DFT results

## Pb<sub>2</sub>Cs<sub>2</sub>STe<sub>2</sub> [#12]
r²SCAN+SOC results
remark: doubtful: it includes the strain energy of another functional's geometry
formation energy: -0.8 eV atom⁻¹

## Sn<sub>3</sub>Cl<sub>8</sub> [#14]
r²SCAN+rVV10 results
formation energy: -1.2 eV atom⁻¹

## SrMg4O5 [C2/m]
revTPSS results
remark: doubtful: it includes the strain energy of another functional's geometry
formation energy: -2.6 eV atom⁻¹

## Bi<sub>4</sub>Ir<sub>4</sub>Te<sub>3</sub>S [#146]
r²SCAN results
formation energy: -0.3 eV atom⁻¹

## Sn<sub>5</sub>Cd<sub>3</sub>Zn<sub>3</sub>GeAs<sub>12</sub> [#1]
r²SCAN results
formation energy: -0.2 eV atom⁻¹

## CuBa<sub>2</sub>O<sub>4</sub> [#139]
PBEsol results
formation energy: -1.8 eV atom⁻¹

## Pb<sub>3</sub>MgS<sub>3</sub>Se [#8]
PBEsol+SOC results
remark: doubtful: it includes the strain energy of another functional's geometry
formation energy: -0.7 eV atom⁻¹

## SnZr<sub>2</sub> [#62]
MACE-MPA-0 (machine-learned potential) results
formation energy: -0.5 eV atom⁻¹

## Al<sub>5</sub>NiCoRu<sub>3</sub> [#99]
LDA results
remark: doubtful: it includes the strain energy of another functional's geometry
formation energy: -0.7 eV atom⁻¹

## In<sub>2</sub>Bi<sub>2</sub>Sb<sub>2</sub>Te<sub>9</sub> [#12]
PET-OMat-S (machine-learned potential) results
remark: doubtful: it includes the strain energy of another functional's geometry
formation energy: -0.2 eV atom⁻¹

## Ti<sub>10</sub>B<sub>5</sub>CSi<sub>4</sub> [#6]
PET-MAD-S 1.6 (machine-learned potential) results
formation energy: -0.6 eV atom⁻¹

## KCsO [#12]
MACE-MPA-0 (machine-learned potential) results
formation energy: -1.1 eV atom⁻¹